Calculated properties

Q: What does RPBE give for ZrVC2 (space group C2/m) (+0.8% uniaxial strain along [100])?
A: The density of states within about 0.2 eV of the Fermi level is 0.457 states/eV per atom.